Calculated properties

According to DFT (LDA), a two-dimensional structure of PdTaNbSe6 (space group Cm) (layer count 2) has an electron work function of 5.53 eV. At the DFT-PBE level, a neutral O vacancy in Zr3O (space group P6_322) (supercell of 24 atoms) shows an average nearest-neighbor outward relaxation at the defect site of 0.014 Å and a largest displacement magnitude among host-lattice atoms of 0.038 Å.